Calculated properties

Within r²SCAN+rVV10 with HSE06 band edges, a film of Ir(111) on LaInO3(001) (orthorhombic perovskite structure) is found to have an n-type Schottky barrier of 1.98 eV.
ScAlN2(010) [wurtzite (10-10)] covered by NdHg(100) was studied in r²SCAN+rVV10 with HSE06 band edges (remark: this method failed a lab check: a barrier's change between two metals on one substrate; 4f levels left out), where its n-type Schottky barrier equals 1.16 eV and its p-type Schottky barrier equals 3.05 eV.
Within r²SCAN with HSE06 band edges, LaZn5 on GaN(000-1) (remark: this method failed its lab check) is found to have an n-type Schottky barrier of 1.04 eV and a p-type Schottky barrier of 2.11 eV.
Within r²SCAN+rVV10 with HSE06 band edges, a film of Pt3Sn(111) on WO3(001) (monoclinic tungsten trioxide structure) is found to have an n-type Schottky barrier of 0.35 eV.
the AlGaAs2(110)/CrB interface was studied in r²SCAN with HSE06 band edges (remark: this method failed its lab check), where its n-type Schottky barrier equals 0.68 eV and its p-type Schottky barrier equals 1.06 eV.
amorphous Si2Ta2O9 on 4H-SiC was studied in r²SCAN with hybrid band edges (remark: a learned potential made the glass; this method failed a lab check: barrier for electrons), where its CBO (insulator relative to the semiconductor) equals 1.037 eV.
a Ta0.7Zn0.3O1.49N0.37/GaN gate stack was studied in r²SCAN with hybrid band edges (remark: a learned potential made the glass; this method failed a lab check: barrier for electrons), where its CBO (insulator relative to the semiconductor) equals 0.963 eV.
P63/mmc Ti2AlC(0001) on Pnma SrCaGe(001) was studied in r²SCAN+rVV10 with HSE06 band edges (remark: this method failed a lab check: a barrier's change between two metals on one substrate), where its n-type Schottky barrier equals 0.40 eV and its p-type Schottky barrier equals 0.45 eV.
Within r²SCAN+rVV10 with HSE06 band edges, monolayer GeSe on Rh(100) (remark: the sheet didn't stay whole; this method failed a lab check: a barrier's change between two contacts, against spectra) is found to have an n-type Schottky barrier of 0.628 eV and a p-type Schottky barrier of 1.242 eV.
MgBr2(0001) covered by Ag2F(01-11) was studied in r²SCAN+rVV10 with HSE06 band edges (remark: this method failed a lab check: a barrier's change between two metals on one substrate), where its n-type Schottky barrier equals 1.62 eV and its p-type Schottky barrier equals 3.84 eV.
the Si(110)/Ti2AlC interface was studied in r²SCAN with HSE06 band edges (remark: this method failed its lab check), where its n-type Schottky barrier equals 0.35 eV and its p-type Schottky barrier equals 0.77 eV.
Within r2SCAN meta-GGA, Cl interstitial at the PtSi(110)/Si(111) interface (1.3×10¹⁴ atoms/cm²) (remark: another sort of site lies lower; a lone dopant may differ; an idealized interface; this method failed its lab check) is found to have an n-type SBH of 0.39 eV and a valence-band Schottky barrier of 0.38 eV.